{"compound": "OH-functionalized amorphous SiO2 (4.1 groups/nm²)", "system": "reaction O-H* + O-P(NMe2)2* → (O)2P(NMe2)* + HNMe2 (later ligand exchange; following O-H* + P(NMe2)3 → O-P(NMe2)2* + HNMe2; the grafted P is bonded to one O of the surface), A_cell = 1.45 nm²", "method": "r2SCAN+rVV10", "remark": "this method missed its lab check on barriers; a lower path may exist; one patch of a glass that a learned potential made", "activation energy [eV]": 1.19, "transition-state energy relative to the adsorbed products [eV]": 1.60}
{"compound": "hydrogen-terminated silicon (111) with one Si-H bond per top-layer atom", "system": "etch step (*Si)3SiI + HI(g) → (*Si)2SiI2 + *SiH (HI breaking the Si-Si back bond), A_cell = 1.15 nm²", "method": "rev-vdW-DF2//r2SCAN+rVV10", "remark": "r2SCAN+rVV10 missed its lab check on barriers", "E_a (from the adsorbed state) [eV]": 1.97, "E(TS) − E(separated reactants) [eV]": 1.74, "reverse activation energy [eV]": 1.11, "overall energy barrier (largest rise from any state to a later one) [eV]": 1.97}
{"compound": "dimerized Ge(100)-(2×1) with one terminal Ge-H bond per dimer atom", "system": "etch step (*Ge)2(*GeH)GeCl + H2O(g) → (*Ge)2GeCl(OH) + *GeH2 (H2O breaking the Ge-Ge dimer bond), A_cell = 1.28 nm²", "method": "rev-vdW-DF2//r2SCAN+rVV10", "remark": "r2SCAN+rVV10 missed its lab check on barriers", "E_a (from the adsorbed state) [eV]": 1.14, "E(TS) − E(separated reactants) [eV]": 0.85, "reverse activation energy [eV]": 0.85}
{"compound": "(0001) surface of β-Si3N4 terminated by NH2 (6.0 nm⁻²) and NH (6.0 nm⁻²)", "system": "etch step (*N)2(*NH)Sn(NH2) + HCl(g) → (*N)2(*NH)SnCl + NH3(g) (HCl replacing NH2; Sn in place of the reacting Si atom), A_cell = 1.50 nm²", "method": "HSE06-D3(BJ)//r2SCAN+rVV10 with a ωB97M-V cluster correction", "remark": "r2SCAN+rVV10 missed its lab check on barriers; a higher saddle may lie on the way; the saddle covers only a later part of the step", "forward barrier from the starting geometry of the path [eV]": 0.29, "E(TS) − E(separated reactants) [eV]": -0.79}